First-principles data

| compound | case | theory | remark | result |
|---|---|---|---|---|
| germanium (Ge) | substitutional arsenic paired with substitutional sulfur, at the measured lattice, charge +1, atom: As with 3 Ge at 2.45 Å, part of the defect | PBEsol ΔSCF on r²SCAN geometries | such values missed their lab check; one k-point can split like atoms by about 0.3 eV; less sure, as charge may have moved towards the hole | core-level As 3d binding-energy shift (relative to As on Ge's site at charge +1) -0.82 eV |
| 4H-silicon carbide | arsenic atom occupying a silicon lattice site paired with a germanium atom occupying a silicon lattice site, 4H polytype, charge +1, on the Si site with 4 C at 1.88 to 1.89 Å and the Si site with 4 C at 1.89 to 1.90 Å, atom: As with 4 C at 1.91 to 1.92 Å, part of the defect | PBEsol ΔSCF on r²SCAN geometries | such values missed their lab check | core-level As 3d binding-energy shift (relative to As on Si's site at charge +1) -0.02 eV |
| CuAu-I ordered InGaAs2 | beryllium atom occupying a gallium lattice site, In and Ga in alternate (001) planes (the real alloy is mostly random), charge -1, atom: As with 1 Be at 2.32 Å, 1 Ga at 2.47 Å and 2 In at 2.61 Å, 2.3 Å from the defect | PBEsol ΔSCF on r²SCAN geometries | such values missed their lab check; one k-point can split like atoms by about 0.3 eV | core-level As 3d binding-energy shift (relative to the perfect crystal) -0.37 eV |
| argutite (germanium dioxide) | arsenic atom occupying a germanium lattice site paired with a silicon atom occupying a germanium lattice site, charge +1, atom: As with 6 O at 1.83 to 1.86 Å, part of the defect | PBEsol ΔSCF on r²SCAN geometries | such values missed their lab check | core-level As 3d binding-energy shift (relative to As on Ge's site at charge +1) -0.03 eV |
| Al2O3-covered, arsenic-terminated In0.5Ga0.5As(001) | As atom (bonded to 1 As at 2.47 Å, 1 Ga at 2.51 Å and 2 In at 2.65 to 2.68 Å; bonded to the added As; 6.8 Å into the In0.5Ga0.5As from the interface) at As on Ga's site with added H (charge +1; 8.8 Å into the In0.5Ga0.5As from the interface) in a stack | r²SCAN ΔSCF on HSE06 geometries | atoms' shifts narrowly missed their lab check; one small model of the interface; the alloy is an ordered stand-in | core-level As 3d binding-energy shift (relative to the same atom without the defect) 0.61 eV |
| HfO2 on (110) GaAs | As atom (bonded to 3 Ga at 2.42 to 2.46 Å; 0.0 Å from the defect's centre; 0.7 Å into the GaAs from the interface) at an As dangling bond (backed by three Ga) (charge -1; 0.7 Å into the GaAs from the interface) in a stack | HSE06 ΔSCF | atoms' shifts narrowly missed their lab check; one small model of the interface | core-level As 3d binding-energy shift (relative to the mean line inside the GaAs without the defect) -0.77 eV |